Formula  Symmetry  System  Method  Maximum distance from Ho to its first-shell neighbors [Å]  Average transverse strain [%]
HoSCl  Pmmn  +0.75% [001] uniaxial strain  rev-vdW-DF2  2.739  -0.081